V_O in low-density a-InGaZnO4 (5.53 g/cm³), 168-atom sample no. 7 by HISS + transition-state theory with r²SCAN prefactors (remark: a learned potential made the glass; not checked against measurements; the highest saddle's energy is only estimated) → log10 of the defect diffusion coefficient in cm²/s at 100 °C, with the Fermi level at the CBM and trapping at charge 0 -30.8, log10 of the defect diffusion coefficient in cm²/s at 200 °C, with the Fermi level at the CBM and trapping at charge 0 -24.4, log10 of the defect diffusion coefficient in cm²/s at 300 °C, with the Fermi level at the CBM and trapping at charge 0 -20.3, log10 of the defect diffusion coefficient in cm²/s at 400 °C, with the Fermi level at the CBM and trapping at charge 0 -17.3
non-crystalline SiO2 with 4.1 surface OH groups per square nanometer, reaction O-H* + Hf(OtBu)4 → O-Hf(OtBu)3* + tBuOH (Hf(OtBu)4 = tetrakis(tert-butoxo)hafnium) at a full inhibitor layer of butylphosphonic acid (bound by BuPO3H2 + OH* → PC4H10O3* + H2O; 3.4 per nm²), less one molecule per cell,, 1.45 nm² cell, gas at 10 Pa by transition-state theory on HSE06-D3(BJ)//r²SCAN+rVV10 (remark: not checked against measurements; from a constrained structure, not a true saddle; one patch of a glass that a learned potential made; the separated products may be too high; the slab has a lower form; with estimated vibrations) → log10 of the net rate per site in s⁻¹ at 150 °C, ignoring competing reactions -20.8, log10 of the net rate per site in s⁻¹ at 250 °C, ignoring competing reactions -18.5, log10 of the net rate per site in s⁻¹ at 350 °C, ignoring competing reactions -16.8
atomic F adsorbed on H-covered Ru(0001) (1 ML H in fcc sites), coverage 0.99 per nm² by RPBE (remark: at best metastable, as a reacted form is lower in r2SCAN+rVV10) → closest bonding distance of adsorbate F to surface Ru 2.04 Å